{"compound": "AuPdSn2", "space_group": "P-31m", "system": "at 4 GPa", "method": "WC", "remark": "doubtful", "mean density of states in a window of roughly ±0.4 eV centred on E_F [states/eV per atom]": 0.342}
{"compound": "VAsCl", "space_group": "Amm2", "method": "PBE+D3(BJ)", "mean density of states in a window of roughly ±0.4 eV centred on E_F [states/eV per atom]": 0.721, "highest spin magnetic moment among all atomic sites [Bohr magnetons]": 1.296}
{"compound": "TaCo4Ni3Si4", "space_group": "Pm", "method": "PBE", "mean density of states in a window of roughly ±0.4 eV centred on E_F [states/eV per atom]": 0.766}
{"compound": "Pb3SiS8", "space_group": "R-3m", "system": "+0.8% biaxial strain in the (0001) plane", "method": "PBEsol", "mean density of states in a window of roughly ±0.4 eV centred on E_F [states/eV per atom]": 0.302}